Computed values

compound, symmetry, system, method, remark, result
BaCaCuZn4Ge3, P-4m2, "(2,2) superlattice", GGA-PBEsol, -, mean atomic volume 19.3 Å^3/atom
LiCuSiS3, P1, "(2,2) superlattice", SevenNet-0 (machine-learned potential), -, formation enthalpy -0.75 eV per atom
Fe2CoGa, F-43m, -, GGA-PBEsol, -, electronic DOS in a window of about ±0.4 eV centered on the Fermi energy 0.834 states/eV per atom; spin polarisation in the vicinity of the Fermi level -16.91 %; highest spin moment of any atom 2.520 Bohr magnetons
CdZn2BiSb, P3m1, "(1,1) superlattice", SevenNet-0 (machine-learned potential), -, mean atomic volume 25.9 Å^3/atom
W2IrRh, Pmma, "(2,2) superlattice", AM05, -, electronic DOS in a window of about ±0.4 eV centered on the Fermi energy 0.638 states/eV per atom
PbZnSeTe, -, "sheet, two layers, turned 180°, Se over Te", HSE06+D3, doubtful, valence band maximum below the vacuum level 5.76 eV
zincblende BP, -, -, mBJ, -, mh* (harmonic average over directions) 0.322 m0; median ħω of optical transitions 6.807 eV
NbS2H, -, sheet, HSE06+D3, -, a-axis length 3.299 Å; thickness excluding van der Waals radii 3.244 Å